DFT results

Q: What does DFT-HSE06 give for Ge in place of Si with additional H near the interface of amorphous SiO$_2$ atop amorphous InGaZnO$_4$ in model 2 (depth in a-SiO$_2$ = 2.5 Å, relative to interface 1) (remark: one site in one model; not checked against measurements)?
A: The binding energy relative to interstitial H 5.0 Å into amorphous SiO$_2$, bound positive, Fermi level at the amorphous InGaZnO$_4$ valence band edge is 0.58 eV, the binding energy (positive if bound) relative to interstitial H 5.0 Å into the amorphous SiO$_2$, Fermi level at mid-gap of amorphous InGaZnO$_4$ is 0.58 eV and the hydrogen binding energy with respect to interstitial H 5.0 Å into amorphous SiO$_2$ (positive = bound), Fermi level at the conduction-band minimum of amorphous InGaZnO$_4$ is 0.58 eV.